Simulation summary

According to r2SCAN+rVV10, an isolated slab with 8 metal-atom layers built from bulk P21/c HfO<sub>2</sub> in the (-101) orientation (with 1 × (O replaced by 2 Cl) on each face per 35 Å² cell) (remark: not checked against measurements) has a (d_1,2 − d<sub>bulk</sub>)/d<sub>bulk</sub> for cation planes numbered from the surface (mean over both sides of the slab) of -5.2 %, a (d_2,3 − d<sub>bulk</sub>)/d<sub>bulk</sub> for cation planes numbered from the surface (mean over both sides of the slab) of 4.0 %, a (d_3,4 − d<sub>bulk</sub>)/d<sub>bulk</sub> for cation planes numbered from the surface (mean over both sides of the slab) of 0.0 % and a (d_4,5 − d<sub>bulk</sub>)/d<sub>bulk</sub> for cation planes numbered from the surface (mean over both sides of the slab) of 0.2 %.

According to r²SCAN, a Ga atom (bonded to 4 O; to 5 O without the defect; 3.72 Å from the defect) at an O vacancy (charge 0; the missing O was bonded to 2 In and 2 Ga; nearest metals Ga at 1.8 Å, In at 1.8 Å, Ga at 2.2 Å, In at 2.8 Å and Ga at 3.5 Å) in In-Ga-O in the amorphous phase (In:Ga at. ratio 1:2) (remark: not checked against measurements; a learned potential made the glass; includes a lasting rearrangement of the glass; with the core hole its sign may differ) has an initial-state Ga 1s core-level shift (CLS) from the mean Ga binding energy in the defect-free film of 0.00 eV and a Ga 1s BE shift (initial state only, same atom, defective minus pristine) of 0.46 eV.

According to ωB97M-V/SMD//B3LYP-D4, the first intermediate in the aqueous cleavage of the Si-N bond of Si(NH2)2F-NHSiH3 (a cluster model of silicon nitride) by H3PO4 with H3O⁺ (3 further explicit waters, etchant at 1 mol/L, its parts already together, associative path; at this point: adduct) has a Wiberg bond order between the central Si and the leaving N of 0.80, an intrinsic atomic orbital partial charge on the central silicon atom of 1.83 e, an IAO charge on the leaving N of -1.18 e and a Wiberg bond index (WBI) for the new Si-O bond of 0.42.

According to r2SCAN+rVV10, O adatom on clean InAs(110) (coverage 0.64 per nm²) (remark: a bond of the surface opens) has an adsorbate net charge from Bader analysis of -1.19 e, an adsorption-induced vacuum level shift of 0.08 eV and an adsorbate spin magnetic moment from Hirshfeld partitioning (absolute value) of 0.00 Bohr magnetons.

At the rev-vdW-DF2 level, the IrSi(011) surface reaction cyclo[CH(SiH)CHCHCHCH]* → cyclo[CH(Si)CHCHCHCH]* + H* (silicon termination, unit cell with b < a < c) (remark: not checked against measurements) shows a ΔE of reaction with adsorbates at infinite separation of 0.18 eV.

According to r2SCAN-D4/SMD//B3LYP-D4, Si-O scission by HF(aq) in Si(OH)<sub>3</sub>-OZr(OH)<sub>3</sub> (Zr silicate cluster) (3 further explicit waters, etchant at 1 mol/L, an alternative to the lowest path found, associative path) (remark: this method missed its lab check; the metal has fewer neighbors than in many solids, so may react far more easily than its film; the metal may hold too few waters; forms with a further bridge, which can be much lower, were left out) has an effective activation Gibbs energy at 25 °C (maximum rise above the lowest preceding minimum, reactants included) of 58.2 kJ/mol.

At the r2SCAN+rVV10 level, wurtzite GaN with Gd on 25% of the cation sites (stress-free, one quasi-random Ga36Gd12N48 cell, uniform polarization reversal through the layered hexagonal structure) (remark: not checked against measurements) shows an energy barrier for polarization reversal of 335.8 meV per formula unit and an energy of the switched state relative to the initial state, with the dopant sites unchanged of 10.4 meV per formula unit.

At the r2SCAN+rVV10 on rev-vdW-DF2 geometries level, an ordered monolayer of the alkyne C10H18 (R-C≡CH → RCC* + ½ H2, R = octyl) on pristine Mo(110) (4.09 molecules per nm², 2 per cell) (remark: this kind of calculation missed its lab check; such changes were mostly too negative) shows a work function shift ΔΦ on coating of -0.89 eV.